{"formula": "interstitial O near the interface of amorphous ZrO2 on amorphous Al2O3", "case": "0.2 Å into the amorphous Al2O3 from interface 2, bonded to 1 Al + 1 O + 2 Zr at charge 0, bonded to 2 Al + 1 Zr at charge -2", "xc": "TASK", "remark": "one site in one model; the defect moves or rebonds away from this site; not converged with the cell's size; its depth differs with its charge; the same calculation in HSE06 missed its lab check", "thermodynamic charge-state transition energy (0/-2) measured from the valence band top of amorphous ZrO2 [eV]": 1.30}